First-principles data

Crystal; System; Theory; Remark; E_t − E_v (+1/0), 4H-SiC [eV]
P on Si's site near the interface of SiO2 on the polar faces of 4H-SiC; 2.3 Å into the amorphous SiO2 from interface 2, the C face, (000-1), of 4H-SiC against SiO2, at a site bonded to 1 C + 3 O; TASK; "one site in one model; one charge is only metastable; its depth differs with its charge; the same calculation in HSE06 missed its lab check"; 3.88